Neutral antisite Hg on the S sublattice (Hg_S) (site 1 of 4) in triclinic HgZn₅S₄Se₂ (space group P1, #1) (24-atom supercell, elemental reference states) was studied in HSE06 (remark: doubtful: it includes the strain energy of another functional's geometry), where its E_f equals 4.77 eV. A neutral vacant Au site (Va_Au) in monoclinic PtPd₆Au₂ (space group C2/m, #12) (36-atom supercell, elemental reference states) was studied in SevenNet-l3i5 (machine-learned potential), where its E_f equals 1.19 eV. Within PBEsol, tetragonal Zr₂PtGa₂ (100) (space group P4/mbm, #127) (6.5 Å thick film) is found to have a mean density of states in a window of roughly ±0.2 eV centred on EF of 0.922 states/eV per atom. Within HSE06, trigonal Sc₃Ru₂In₃ (space group P31m, #157) is found to have a mean density of states in a window of roughly ±0.4 eV centred on EF of 0.547 states/eV per atom. Neutral antisite As on the In sublattice (As_In) (site 2 of 2) in trigonal In₂Al₂PAs₃ (space group P3m1, #156) (32-atom supercell, elemental reference states) was studied in AM05 (remark: doubtful: it includes the strain energy of another functional's geometry), where its E_f equals 1.37 eV. monoclinic Hg₂Mg₄SSe₅ (space group Cm, #8) was studied in PET-OMAD-S (machine-learned potential), where its ΔHf equals -0.88 eV per atom. Within rev-vdW-DF2, rhombohedral GeSbSe₃ (space group R-3, #148) is found to have a mean atomic volume of 26.8 Å3/atom. tetragonal LaIrRhAs₂ (space group P4/nmm, #129) was studied in vdW-DF-cx (remark: doubtful: it includes the strain energy of another functional's geometry), where its ΔHf equals -0.90 eV per atom. Within MACE-MPA-0 (machine-learned potential), orthorhombic Y₈C₂BiSb₃ (space group Amm2, #38) is found to have a mean atomic volume of 25.9 Å3/atom. Within PBEsol, monoclinic InNbO₄ (space group C2, #5) is found to have a calculated electronic band gap of 2.99 eV. monoclinic Pb₃CdSeTe₃ (010) (space group Cm, #8) (4.4 Å thick film) was studied in HISS, where its calculated Eg^dir equals 2.498 eV. orthorhombic HfPtZn (100) (space group Cmcm, #63) (4.3 Å thick film) was studied in SG4, where its work function Φ equals 4.39 eV.